Calculated properties

Al₃Ga₂N₆Sc in C2/m; PBE; mean distance from Sc to its 6 nearest neighbours: 2.192 Å; mean distance from Ga to its 6 nearest neighbours: 2.141 Å